indium gallium zinc oxide (InGaZnO$_{4}$) [P2/m, No. 10], $\mathrm{V_{O}}$ center, Ga and Zn ordered in rows, charge 0, on the O site with 2 Ga at 1.88 to 2.15 Å and 2 Zn at 1.97 Å, atom: Zn with 4 O at 2.01 to 2.28 Å, 1.7 Å from the defect by DFT-r2SCAN (remark: the vacancy's electrons may be shared out unevenly) -> Bader charge of Zn (ground state) 1.02 e, change in the Bader charge of Zn (from the perfect crystal) -0.31 e
Cu$_{2}$O(100) slab with 5.6 bridge-bonded OH per nm² (native Cu oxide model), full inhibitor layer of butanethiol (bound by BuSH + OH* → C4H9S* + H2O), surface cell area 1.43 nm², 5.6 molecules nm⁻² by r2SCAN+rVV10 -> mean length of the S-Cu bonds to the surface 2.13 Å, mean Bader charge of a molecule's largest adsorbed fragment -0.36 e, change in the cell's dipole moment from the uninhibited surface (positive if its positive end points outward) 0.46 e Å
gaseous AlHF, name: fluorohydridoaluminium by ωB97M-V without VV10//ωB97X-D3(BJ) (remark: not checked against measurements) -> mean static electronic polarizability 5.53 Å³
RuCpEt(CO)2 adsorbed on β-Si3N4(0001) with 6.0 NH2 and 6.0 NH per nm², molecular adsorbate, areal density 0.67 nm⁻² by r2SCAN+rVV10 -> net Bader charge on the adsorbate -0.01 e, vacuum level shift on adsorption 0.19 eV
gaseous HfCl3(OCH2CF3), name: trichloro(2,2,2-trifluoroethoxo)hafnium by ωB97M-V//ωB97X-D3(BJ) -> change in the cation's energy on relaxing from the neutral's geometry (the cation is rearranged) -1.02 eV, change in the anion's energy on relaxing from the neutral's geometry -0.94 eV
interstitial C defect in the near-interface region of a SiO$_{2}$/4H-SiC(1$\bar{1}$00) stack, 1.1 Å into the amorphous SiO2 from interface 1, bonded to 1 C + 1 O at charge +2, bonded to 1 O + 2 Si at charge -2 by DFT-HSE06 (remark: one site in one model; the defect moves or rebonds away from this site) -> net spin moment (charge state +2) 0.00 μB, length of the C atom's shortest bond, to O (charge state +2) 1.147 Å, intrinsic atomic orbital (IAO) charge of the C atom (charge state +2) 0.48 e
gas-phase dissociation PH2(SMe) → PH(SMe) + H by B2GP-PLYP-D3(BJ)//ωB97X-D3(BJ) (remark: not checked against measurements) -> bond dissociation energy at 0 K 3.04 eV
monoclinic (P21/c) HfO2 with Sc on 12.5% of the cation sites and compensating vacancies on 3.12% of the O sites, clamped to the polar phase's (111) plane at +2% biaxial strain, in its own lowest orientation, one quasi-random Hf28Sc4O62 cell by DFT (LDA) (remark: not checked against measurements) -> mean static permittivity (at fixed strain) 18.1, static permittivity normal to the film (at fixed strain, with its long axis at about 55° to the film's normal, its twofold axis at about 55° to the film's normal and the normal within its obtuse angle) 19.1, mean optical permittivity 5.06, lowest principal static permittivity (at fixed strain) 15.6, middle principal static permittivity (at fixed strain) 19.3, highest principal static permittivity (at fixed strain) 19.3
Sn(NMe2)4 adsorbed on Ge(100)-(2×1), with one Cl on each dimer atom, coverage 0.78 per nm², intact by r2SCAN+rVV10 (remark: the gap nearly closes, so it's sensitive to the cell and method; at best metastable, as a reacted form is lower in r2SCAN+rVV10) -> net Bader charge on the adsorbate 0.12 e, vacuum level shift on adsorption -0.46 eV
Zn2SnO4 [P4122], B on Zn's site, on the 4a site with 6 O neighbours at a mean 2.13 Å by r2SCAN with HSE06 band edges (remark: a further charge may be stable; this method missed its lab check) -> highest stable charge 1 e, lowest stable charge 0.00 e
pristine TiN(100), reaction Ru(C6H6)(chd) → Ru(chd)* + C6H6* (Ru(C6H6)(chd) = (benzene)(1,3-cyclohexadiene)ruthenium) at a full inhibitor layer of butanethiol (bound by BuSH → C4H9S* + ½ H2; 5.6 per nm²), in-plane cell area 1.78 nm² by rev-vdW-DF2//r2SCAN+rVV10 (remark: not checked against measurements; from a constrained structure, not a true saddle; its electronic state is in doubt; the inhibitors move aside, over an unknown barrier; the reference layer relaxed to a lower form) -> activation barrier (from the adsorbed state) 6.60 eV
Ni-Al compound Ni$_{5}$Al$_{3}$ [Cmmm, No. 65], $\mathrm{Ni_{Al}}$ center, 2-fold Wyckoff position with mmm symmetry, in the setting with a < b by DFT-r2SCAN -> relaxation volume (128-site supercell) -3.7 Å³, Bader charge of the antisite Ni atom -0.37 e
electron-impact fragmentation of La(SiH$_{3}$)Cl$_{2}$ gas into the positive ion LaCl$_{2}$⁺ and the negative ion SiH$_{3}$⁻ by r2SCAN-D4//ωB97X-D3(BJ) (remark: not checked against measurements) -> thermochemical threshold energy at 0 K 6.85 eV
a single Co adatom on Mo(110) under 3% of biaxial tension by RPBE (remark: the same calculation in r2SCAN+rVV10 missed its lab check on metal adatoms; functionals disagree on its spin) -> adsorption energy from the free atom (negative if bound) -3.970 eV
SrF$_{2}$(111) surface, ligand transfer F* + Al(CH3)3 → CH3* + AlF(CH3)2, which hands CH3 to a top Sr atom (originally bonded to 7 F), 1.29 nm² slab cell by r2SCAN+rVV10 (remark: this method missed its lab check on barriers; no saddle was found; the ligand ends on another atom) -> activation barrier (from the adsorbed state) 2.86 eV
amorphous HfO$_{2}$/amorphous SiO$_{2}$ stack sandwiched between TiN(001) electrodes with 1.7 additional oxygen atoms/nm², model's 39 N atoms bonded to six Ti in the electrode in a stack by PBEsol on r2SCAN geometries (remark: atoms' shifts narrowly missed their lab check; one small model of the interface) -> mean initial-state N 1s binding-energy shift (relative to the mean line inside the electrode) 0.04 eV, lowest initial-state N 1s binding-energy shift (relative to the mean line inside the electrode) -0.16 eV, highest initial-state N 1s binding-energy shift (relative to the mean line inside the electrode) 0.18 eV
a-SiO$_{2}$ (4.1 OH/nm²), MoO2Cl2 adsorbed on a full inhibitor layer of HCOOH (bound by HCOOH + OH* → CHO2* + H2O; 4.1 per nm²), less one molecule per cell,, in-plane cell area 1.45 nm² by transition-state theory on r2SCAN+rVV10 (remark: not checked against measurements; one patch of a glass that a learned potential made; the slab has a lower form; with estimated vibrations) -> Arrhenius activation energy of molecular desorption (400 °C) 1.02 eV, log10 of the prefactor of molecular desorption in s⁻¹ (400 °C) 18.0, log10 of the rate constant of molecular desorption in s⁻¹ (250 °C) 8.1, log10 of the rate constant of molecular desorption in s⁻¹ (400 °C) 10.3, log10 of the rate constant of molecular desorption in s⁻¹ (550 °C) 11.7
titanium rhodium silicide (TiRhSi) [Pnma, No. 62], structure optimized with r2SCAN, axes chosen so that c > a > b by r2SCAN + Boltzmann transport with a constant relaxation time (remark: this method missed its lab check on Hall coefficients for a constant mean free path; a component's sign depends on the scattering that is assumed) -> ordinary weak-field Hall coefficient at 295 K (negative if electron-like) (field along a) 0.458 ×10⁻¹⁰ m³/C, ordinary weak-field Hall coefficient at 295 K (negative if electron-like) (field along b) 2.99 ×10⁻¹⁰ m³/C, ordinary weak-field Hall coefficient at 295 K (negative if electron-like) (field along c) 0.994 ×10⁻¹⁰ m³/C, ordinary weak-field Hall coefficient at 295 K (negative if electron-like) (averaged over directions) 1.48 ×10⁻¹⁰ m³/C
transition state of the gas-phase addition Ta((CH3)3CN)(N(CH3)2)3 + BH3 → TaH(BH2NC(CH3)3)(N(CH3)2)3, step 2 of 2 on the singlet surface by ωB97X-D3(BJ) -> B-H distance (bond that the reaction breaks) 1.95 Å, B-H Mayer bond order (bond that the reaction breaks) 0.18, Ta-H distance (bond that the reaction forms) 1.81 Å, Ta-H Mayer bond order (bond that the reaction forms) 0.79, B-N distance (bond that the reaction forms) 1.41 Å, B-N Mayer bond order (bond that the reaction forms) 1.21
gas-phase reaction TeHF → TeH + F by CCSD(T)//PBE0-D3(BJ) (remark: spin-orbit coupling is treated only roughly) -> bond dissociation enthalpy at 298 K 325.9 kJ/mol
amorphous phase of Si$_{4}$O$_{5}$N$_{2}$, one NO molecule, at one cell's bottleneck, in a ring of 8 Si, 3 N and 5 O atoms, centred 1.97 Å from the nearest atom of the undisturbed glass, closest contact O to O 2.41 Å, at the transition state by r2SCAN+rVV10 (remark: a learned potential made the glass; the search can miss sites where the gas takes an electron or reacts) -> harmonic wavenumber of the guest with the glass held still (highest mode) 1980 cm-1, harmonic wavenumber of the guest with the glass held still (2nd highest mode) 300 cm-1, harmonic wavenumber of the guest with the glass held still (3rd highest mode) 230 cm-1, harmonic wavenumber of the guest with the glass held still (4th highest mode) 180 cm-1, harmonic wavenumber of the guest with the glass held still (5th highest mode) 110 cm-1
L12 LuGa$_{3}$ by r2SCAN + Boltzmann transport (remark: this method missed its lab check) -> electron mean free path at 295 K, as ρλ over the phonon-limited resistivity 7.25 nm, current-weighted electron mean free path at 295 K 8.01 nm
gaseous YCp2(vinyl) by PBE0-D3(BJ) -> dipole moment 0.76 D, HOMO energy -6.37 eV, calculated HOMO-LUMO gap 5.19 eV, zero-point energy 544.3 kJ/mol, standard entropy at 298 K 487 J/(mol K), harmonic wavenumber of the strongest infrared band 792 cm-1
gaseous dichlorodioxotungsten (WO2Cl2), W atom (bonded to 2 O and 2 Cl), isolated-molecule calculation by r2SCAN on r2SCAN+rVV10 geometries -> Bader charge of W (ground state) 2.59 e, Bader charge of W (with the core hole, counting its charge) 2.42 e
near-interface oxygen vacancy in a-HfO$_{2}$/a-Al$_{2}$O$_{3}$, 5.0 Å into the amorphous Al2O3 from interface 1, total charge 0, reaction: the O vacancy + H2 → 2 H on its cations by r2SCAN+rVV10 + transition-state theory with a kT/h prefactor (remark: one path at one site in one model; may include a change elsewhere in the stack; not checked against measurements) -> log10 of the zero-point-corrected forward rate per second (at 125 °C) 7.2, log10 of the zero-point-corrected forward rate per second (at 400 °C) 9.8, log10 of the zero-point-corrected reverse rate per second (at 125 °C) -30.9, log10 of the zero-point-corrected reverse rate per second (at 400 °C) -12.8
a-TiO$_{2}$ (4.1 OH/nm²), reaction C5H13O3Si* + H* → C5H14O3Si at a full inhibitor layer of trimethoxy(propyl)silane (bound by Si(nPr)(OMe)3 + H* → SiC5H13O2* + CH4O; 2.0 per nm²), in-plane cell area 1.46 nm² by optB88-vdW//r2SCAN+rVV10 (remark: r2SCAN+rVV10 missed its lab check on layers' densities and losses; one patch of a glass that a learned potential made) -> activation barrier 0.80 eV, reaction energy (to the adsorbed products) 0.76 eV, reaction energy (to the separated products) 2.69 eV, desorption energy of the gaseous product 1.93 eV
gas-phase reaction Ir(allyl) → Ir + allyl by CCSD(T)//ωB97X-D3(BJ) (remark: not checked against measurements; some of this molecule's thresholds have a large triples correction; includes a large, rough spin-orbit shift) -> bond dissociation energy at 0 K 3.27 eV
amorphous HfSiO4, one Ne atom, at one cell's lowest site, centred 3.21 Å from the nearest atom of the undisturbed glass, closest contact Ne to O 3.21 Å by PBE0-D3(BJ) on r2SCAN+rVV10 geometries (remark: not checked against measurements; a learned potential made the glass) -> solution energy (from the free gas, negative if bound) -0.11 eV
polar Pca2₁ ZrO$_{2}$ with cation-site fractions of 6.25% Al and 6.25% Ta, all stresses relaxed to zero, one SQS model Zr$_{28}$Al$_{2}$Ta$_{2}$O$_{64}$, homogeneous (not domain-wall) switching with polar and spacer layers swapped by r2SCAN+rVV10 (remark: this method missed its lab check; another path to the same state is lower; real films switch at far lower fields) -> intrinsic coercive field from the path's steepest slope (forward) 10.8 MV/cm, intrinsic coercive field from the path's steepest slope (backward) 9.4 MV/cm
Mn substituting for Ru at the Σ5 (310)[001] symmetric tilt grain boundary in CsCl-type RuAl, substituting for Ru 0.6 Å from the boundary plane, one solute atom per 0.84 nm² by DFT-r2SCAN (remark: not checked against measurements) -> segregation energy from a substitutional site in bulk RuAl (negative if bound) 0.20 eV
AlN(0001) surface terminated by NH$_{2}$ on three quarters of the top Al and by NH$_{3}$ on the remaining quarter, butanal adsorbed, in-plane cell area 1.00 nm² by transition-state theory on optB88-vdW//r2SCAN+rVV10 (remark: not checked against measurements; a lower, reacted state exists; the polar slab has an unscreened field) -> Arrhenius activation energy of molecular desorption (250 °C) 0.47 eV, log10 of the rate constant of molecular desorption in s⁻¹ (150 °C) 10.8, log10 of the rate constant of molecular desorption in s⁻¹ (250 °C) 11.9, log10 of the rate constant of molecular desorption in s⁻¹ (350 °C) 12.6, log10 of the rate constant of molecular desorption in s⁻¹ (450 °C) 13.1
Al(CH$_{3}$CH(CH$_{3}$)O)(C$_{2}$H$_{5}$)$_{2}$ adsorbed on the aluminum-terminated (110) surface of γ-phase TiAl by r2SCAN+rVV10//rev-vdW-DF2 (remark: the same calculation in rev-vdW-DF2 missed its lab check on binding energies; some starts fell apart, so it may be short-lived; the slab's lower magnetic state isn't used) -> harmonic free energy of adsorption at 10 Pa (200 °C) -0.72 eV, harmonic free energy of adsorption at 10 Pa (300 °C) -0.40 eV, harmonic free energy of adsorption at 10 Pa (400 °C) -0.08 eV